## body-centered cubic molybdenum, Ga at a substitutional site
RPBE results
remark: the same calculation in PBEsol missed its lab check
relaxation volume: -1.0 Å³
slope of the formation energy with tensile biaxial strain in the (110) plane: 17 meV/%
slope of the formation energy with tensile strain under uniaxial stress along [100]: 8 meV/%

## third intermediate in the aqueous cleavage of the Si-N bond of Si(NH2)(OH)2-NHSiH3 (a cluster model of silicon nitride) by F⁻, 3 further explicit waters, etchant at 1 mol/L, associative path; at this point: adduct
ωB97M-V/SMD//B3LYP-D4 results
Si-N Wiberg bond order (bond to the leaving group): 0.30
intrinsic atomic orbital charge on the central Si: 1.82 e
intrinsic atomic orbital charge on the leaving N: -0.95 e
Si-F Wiberg bond order (new bond): 0.49

## ZrO2 [Pca21], Ga on Zr's site
r2SCAN results
distance from the Ga atom to its nearest neighbour, O (charge +1): 1.87 Å
displacement of the Ga atom from the lattice site (charge +1): 0.38 Å
distance from the Ga atom to its nearest neighbour, O (charge -1): 1.95 Å
displacement of the Ga atom from the lattice site (charge -1): 0.19 Å

## the gas-phase dissociative electron attachment e⁻ + MoBr(CO)3 → MoBr(CO)2⁻ + CO
B2GP-PLYP-D3(BJ)//ωB97X-D3(BJ) results
remark: not checked against measurements
thermochemical threshold energy at 0 K: -0.61 eV

## Ge5 Ir3 La2 [Ibam, no. 72], r2SCAN structure, axes c < a < b
PBEsol + Boltzmann transport with a constant mean free path results
remark: the same calculation in r2SCAN missed its lab check
ordinary weak-field Hall coefficient at 295 K (negative if electron-like) (field along a): 3.37 ×10⁻¹⁰ m³/C
ordinary weak-field Hall coefficient at 295 K (negative if electron-like) (field along b): -0.914 ×10⁻¹⁰ m³/C
ordinary weak-field Hall coefficient at 295 K (negative if electron-like) (field along c): 10.2 ×10⁻¹⁰ m³/C
ordinary weak-field Hall coefficient at 295 K (negative if electron-like) (averaged over directions): 4.23 ×10⁻¹⁰ m³/C

## pristine RuAl (110) facet, surface Ru atom (bonded to 6 Al and 4 Ru, and to 2 Cl of the adsorbate; 0.2 Å above the adsorbate-free surface's top heavy atom) beside reacted MoCl5 (split into Cl4Mo (on Al and Ru) and Cl (on Al and Ru)), coverage 1.00 per nm²
r2SCAN ΔSCF on r2SCAN+rVV10 geometries results
remark: its lab check passed, but had no case like this; its calibration, in a metal, may not carry over; other products may be lower
core-level Ru 3d5/2 binding energy (from the Fermi level, calibrated to one measured line): 278.79 eV

## the aqueous cleavage of the Si-O bond of Si(OH)3-OB(OH)3⁻ (a cluster model of borosilicate glass) by H3PO4, 3 further explicit waters, etchant at 1 mol/L, associative path
PBE0-D3(BJ)/SMD//B3LYP-D4 results
remark: this method missed its lab check
Gibbs energy barrier at 25 °C (largest rise from the reactants or any minimum reached first): 61.6 kJ/mol
log10 of the Eyring rate per bond in s⁻¹ (25 °C, 1 mol/L of etchant): 2.0

## AlB2-type titanium diboride [P6/mmm, no. 191]
PBEsol results
lattice constant a: 3.017 Å
lattice constant c: 3.185 Å
measured: a = 3.028, c = 3.228 Å

## hexafluoroacetylacetone (enol) adsorbed on Co(0001), with a full layer of H in fcc hollows, coverage 1.19 per nm², intact
r2SCAN+rVV10 results
net Bader charge on the adsorbate: -0.06 e
work function change on adsorption: 0.03 eV
magnitude of the adsorbate's Hirshfeld spin moment: 0.00 μB

## Ge(100)-(2×1):Cl with one Cl on each dimer atom, etch step H(g) → H (on its neighbour Ge), with the surface's Ge-Ge parted (the first reaction of H• near the Ge-Ge back bond of (*Ge)2(*GeCl)GeCl), 1.28 nm² cell
r2SCAN+rVV10 results
remark: this method missed its lab check on barriers; a lower path may exist; another bond may react more easily; semilocal DFT tends to lower or remove radicals' barriers; the saddle may be that of another motion
activation barrier (from the adsorbed state): 0.00 eV
transition-state energy (relative to the separated reactants): -0.07 eV
reverse barrier: 1.02 eV
overall barrier (largest rise from any state to a later one): 0.00 eV

## amorphous InGaZnO_x (In/Ga/Zn molar ratio 1/2/1), O atom (of a hydroxyl; neighbours Ga at 1.88 Å (which has 4 O), Ga at 2.04 Å (5 O); H at 0.966 Å; 0.97 Å from the defect) at interstitial H (charge -1; as a hydroxyl; nearest metals Ga at 2.5 Å, Ga at 2.6 Å, Ga at 2.9 Å, Ga at 3.0 Å and Zn at 3.2 Å)
r2SCAN results
remark: not checked against measurements; a learned potential made the glass; metals trap two of the electrons, and in HSE06 such forms are almost never as stable as charge +1; without the cell's charged background, about 0.2 eV higher per unit of positive charge; with the core hole its sign may differ
initial-state O 1s binding-energy shift (relative to its element's mean in the defect-free film): 0.93 eV
initial-state O 1s binding-energy shift (relative to the same atom without the defect): 0.80 eV

## free-standing slab model of the anatase (I41/amd) TiO₂ (001) surface containing 2 cation layers, bare
r2SCAN+rVV10 results
remark: not checked against measurements
surface stress along the cell's 3.77 Å edge (positive if tensile): -0.76 N/m
surface stress perpendicular to the cell's 3.77 Å edge (positive if tensile): 6.43 N/m
magnitude of the shear surface stress along the cell's 3.77 Å edge: 0.01 N/m

## gas-phase dissociative electron attachment e⁻ + BMe2(NSi2H6) → BMe2⁻ + NSi2H6
B2GP-PLYP-D3(BJ)//ωB97X-D3(BJ) results
remark: not checked against measurements
thermochemical threshold energy at 0 K: 5.81 eV

## 4H-SiC(0001):H (1 H per top Si), etch step (*C)3SiH + H2O(g) + H2O(g) → (*C)3Si(OH) + H2(g) + H2O(g) (H2O replacing H, with a second H2O as the proton's relay), 0.98 nm² cell
HSE06-D3(BJ)//r2SCAN+rVV10 results
remark: on the hexagonally stacked one of this polytype's two terraces
lowest unoccupied level of the slab (after the step, with any gaseous product gone, relative to vacuum): -2.99 eV

## single gas-phase pair of neutral La and Hg atoms, lowest electronic state found, spin-unrestricted
scalar-relativistic r2SCAN results
net number of unpaired spins (2.8 Å apart): 3
net number of unpaired spins (3 Å apart): 3

## amorphous In-Zn oxide (In:Zn = 1:3), O atom (bonded to 2 In and 2 Zn; 3.24 Å from the defect) at an O vacancy (charge 0; the missing O was bonded to 2 In and 2 Zn; nearest metals Zn at 1.5 Å, In at 1.9 Å, In at 2.4 Å, Zn at 2.6 Å and Zn at 3.0 Å)
HSE06 on r2SCAN geometries results
remark: such values missed their lab check; a learned potential made the glass; it may ionize in a larger cell; includes a lasting rearrangement of the glass
quadrupole coupling C_Q of ¹⁷O: 1.31 MHz